Simulation summary

## chalcopyrite CuInTe₂ (110)/trigonal Te (10-10) heterointerface
r2SCAN+rVV10 with HSE06 band edges results
valence band offset (CuInTe₂ relative to Te): 0.06 eV
conduction band offset (CuInTe₂ relative to Te): 0.48 eV